Computed values

We ran r2SCAN with HSE06 band edges on a Cu-on-Sr antisite defect in rhombohedral Sr2CuO2Br [R-3m, no. 166] (at the defect's most favorable μ limit) and found that its formation energy (EF = Eg/2) is 1.08 eV. When a Si interstitial in chalcopyrite MgSiP2 (at the defect's most favorable μ limit) is calculated with r2SCAN with HSE06 band edges (remark: further charges may be stable), the formation energy (EF = Eg/2) is 3.34 eV. We ran r2SCAN with HSE06 band edges on Si on S's site in Ca2SiS4 [Pnma] (site 8d at 0.17 0.54 0.27, in the growth that favours it most) (remark: further charges may be stable) and found that its formation energy (EF = Eg/2) is 3.62 eV. When I on Te's site in InTe [R3m] (site 3a at 0 0 0.49, in the growth that favours it most) is calculated with r2SCAN+rVV10 with HSE06 band edges, the formation energy (EF = Eg/2) is 0.89 eV.